At the TASK on r²SCAN geometries level, BAs (F-43m) with Zn on 6.25% of the B sites (2.3×10²¹ cm⁻³) (periodic array of neutral dopants, at the undoped r2SCAN lattice, no spin-orbit coupling) (remark: not checked against measurements) shows a shift of the lowest VBM sublevel (doped − undoped) of -1.446 eV, a spectral weight of the lowest sublevel of the split valence band edge of 12 %, an energy shift upon doping of the second-lowest component of the split valence band maximum of 0.398 eV and a spectral weight of the second-lowest sublevel of the split valence band edge of 84 %.

According to LAK on r²SCAN geometries, heavily titanium-doped ZnO (P63mc, 6.25% of the zinc replaced, 2.6×10²¹ dopant atoms/cm³) (neutral dopants repeated periodically, r2SCAN lattice constants of the undoped host, site symmetry m (Cs), SOC neglected) (remark: not checked against measurements; another form is close in energy, and other methods may prefer it) has a ΔE on doping, lowest split VBM level (majority spin) of -0.594 eV, a weight of the valence band maximum (VBM) state in its lowest split level, majority spin of 8 %, a doping-induced energy shift of the second-lowest VBM sublevel, majority spin of -0.023 eV and a 2nd-lowest Ev sublevel spectral weight (majority spin) of 73 %.

At the HSE06 on r²SCAN geometries level, ZnSe (F-43m) with P on 6.25% of the Se sites (1.4×10²¹ cm⁻³) (periodic array of neutral dopants, at the undoped r2SCAN lattice, no spin-orbit coupling) (remark: not checked against measurements) shows a shift of the lowest VBM sublevel (doped − undoped) of -0.594 eV, a spectral weight of the lowest sublevel of the split valence band edge of 8 %, an energy shift upon doping of the second-lowest component of the split valence band maximum of 0.214 eV and a spectral weight of the second-lowest sublevel of the split valence band edge of 90 %.

At the LAK on r²SCAN geometries level, I_Se-doped wurtzite CdSe (P63mc, 1.39% of Se sites, 2.4×10²⁰ cm⁻³) (ordered neutral dopants, r2SCAN+rVV10 lattice parameters of the pristine host, spin-orbit coupling neglected) (remark: not checked against measurements) shows a shift of the lowest VBM sublevel (doped − undoped) of -0.243 eV, a spectral weight of the lowest sublevel of the split valence band edge of 8 %, an energy shift upon doping of the second-lowest component of the split valence band maximum of 0.001 eV and a spectral weight of the second-lowest sublevel of the split valence band edge of 91 %.

At the HSE06 on r²SCAN geometries level, Fd-3m Ge_(1−x)Zn_x with x = 1.56% (6.8×10²⁰ substitutional Zn atoms per cm³) (periodic dopants in charge state q = 0, undoped lattice parameters from r2SCAN, w/o SOC, CB edge taken as Ec(L)) (remark: not checked against measurements) shows a shift of the lowest VBM sublevel (doped − undoped) of -0.811 eV, a spectral weight of the lowest sublevel of the split valence band edge of 8 %, an energy shift upon doping of the second-lowest component of the split valence band maximum of 0.244 eV and a spectral weight of the second-lowest sublevel of the split valence band edge of 90 %.

At the HSE06 on r²SCAN geometries level, 3C-SiC (F-43m) with Mn on 3.12% of the C sites (1.5×10²¹ cm⁻³) (periodic array of neutral dopants, at the undoped r2SCAN lattice, site symmetry m, no spin-orbit coupling) (remark: not checked against measurements; another form is close in energy, and other methods may prefer it) shows a change in energy with doping of the lowest level split from the top of the valence band, for minority spin of -0.368 eV, a spectral weight of the lowest minority-spin level formed by the splitting of the top of the valence band of 33 %, a shift due to doping of the second-lowest minority-spin level arising from the splitting of the valence band maximum (VBM) of -0.286 eV, a minority-spin spectral weight of the second-lowest level of the split valence band edge of 25 %, a change in energy on doping of the third-lowest level of the split valence band edge, minority spin of 0.346 eV and a relative spectral weight of the third-lowest level of the split VB edge, minority spin of 15 %.

According to DFT-r2SCAN, copper-doped ZnTe (F-43m) with a dopant concentration of 5.6×10²⁰ atoms/cm³ (3.12% of the zinc replaced) (ordered neutral dopants, r2SCAN+rVV10 lattice parameters of the pristine host, spin-orbit coupling neglected) (remark: not checked against measurements) has a shift of the lowest VBM sublevel (doped − undoped) of -0.495 eV, a spectral weight of the lowest sublevel of the split valence band edge of 11 %, an energy shift upon doping of the second-lowest component of the split valence band maximum of 0.142 eV and a spectral weight of the second-lowest sublevel of the split valence band edge of 87 %.

At the LAK on r²SCAN geometries level, manganese-doped InAs (F-43m) with a dopant concentration of 5.6×10²⁰ atoms/cm³ (3.12% of the indium replaced) (ordered neutral dopants, r2SCAN+rVV10 lattice parameters of the pristine host, spin-orbit coupling neglected) (remark: not checked against measurements) shows a ΔE on doping, lowest split VBM level (majority spin) of -0.499 eV, a weight of the valence band maximum (VBM) state in its lowest split level, majority spin of 12 %, a doping-induced energy shift of the second-lowest VBM sublevel, majority spin of 0.188 eV and a 2nd-lowest Ev sublevel spectral weight (majority spin) of 87 %.

According to LAK on r²SCAN geometries, heavily arsenic-doped GaN (P63mc, 2.78% of the nitrogen replaced, 1.2×10²¹ dopant atoms/cm³) (periodic neutral impurities, r2SCAN lattice of the undoped host, spin-orbit coupling neglected) (remark: not checked against measurements; the valence band edge is ill-defined) has a shift of the lowest VBM sublevel (doped − undoped) of -0.192 eV, a spectral weight of the lowest sublevel of the split valence band edge of 60 %, an energy shift upon doping of the second-lowest component of the split valence band maximum of 0.538 eV and a spectral weight of the second-lowest sublevel of the split valence band edge of 35 %.

At the DFT-r2SCAN level, heavily Ga-doped diamond (Fd-3m, doping concentration 1.4 × 10²¹ cm⁻³, 0.781% of C lattice sites) (periodic neutral impurities, r2SCAN lattice of the undoped host, spin-orbit coupling neglected) (remark: not checked against measurements; its carriers are neither clearly free nor bound; the valence band edge is ill-defined) shows a change in energy with doping of the lowest level split from the top of the valence band, for minority spin of -0.499 eV, a spectral weight of the lowest minority-spin level formed by the splitting of the top of the valence band of 47 %, a shift due to doping of the second-lowest minority-spin level arising from the splitting of the valence band maximum (VBM) of 0.596 eV and a minority-spin spectral weight of the second-lowest level of the split valence band edge of 50 %.

According to DFT-r2SCAN, Tl-doped Si3Ge (P-4m2, 1.5×10²¹ cm⁻³, 4.17% of Si sites substituted) (ordered-alloy crystal, periodically repeated neutral dopant, C2v site next to 2 Si and 2 Ge, fixed undoped r2SCAN cell, no spin–orbit coupling) (remark: not checked against measurements; another form is close in energy, and other methods may prefer it) has a shift of the lowest VBM sublevel (doped − undoped) of -0.904 eV, a spectral weight of the lowest sublevel of the split valence band edge of 7 %, an energy shift upon doping of the second-lowest component of the split valence band maximum of -0.794 eV, a spectral weight of the second-lowest sublevel of the split valence band edge of 9 %, a ΔEVB of the third-lowest split valence band edge level on doping of 0.296 eV and a spectral weight of the third-lowest split valence-band-edge level of 41 %.

At the LAK on r²SCAN geometries level, heavily manganese-doped ZnO (P63mc, 6.25% of the zinc replaced, 2.6×10²¹ dopant atoms/cm³) (periodic neutral impurities, r2SCAN lattice of the undoped host, spin-orbit coupling neglected) (remark: not checked against measurements; the valence band edge is ill-defined) shows a ΔE on doping, lowest split VBM level (majority spin) of -0.117 eV, a weight of the valence band maximum (VBM) state in its lowest split level, majority spin of 69 %, a doping-induced energy shift of the second-lowest VBM sublevel, majority spin of 1.119 eV and a 2nd-lowest Ev sublevel spectral weight (majority spin) of 22 %.